Within RPBE on r2SCAN geometries, Y solute in NiSi (nickel silicide) [Pnma] (element-rich limits at μ_i = μ_i(pure element) or where a vacancy formation energy reaches zero, other compounds neglected) (remark: the same calculation in r2SCAN missed its lab check; this route is in doubt) is found to have an equilibrium activation energy of diffusion by Ni vacancies, from its most stable site (Ni-rich) of 5.43 eV and an equilibrium activation energy of diffusion by Ni vacancies, from its most stable site (Si-rich) of 2.65 eV.
Within r2SCAN meta-GGA, Ta solute in Ni-Al compound NiAl [Pm-3m] (element-rich limits at μ_i = μ_i(pure element) or where a vacancy formation energy reaches zero, other compounds neglected) (remark: this method missed its lab check; this route is in doubt) is found to have an equilibrium activation energy of diffusion by Ni vacancies, from its most stable site (Ni-rich) of 6.69 eV, an equilibrium activation energy of diffusion by Al vacancies, from its most stable site (Ni-rich) of 2.77 eV, an equilibrium activation energy of diffusion by Ni vacancies, from its most stable site (Al-rich) of 3.52 eV and an equilibrium activation energy of diffusion by Al vacancies, from its most stable site (Al-rich) of 3.82 eV.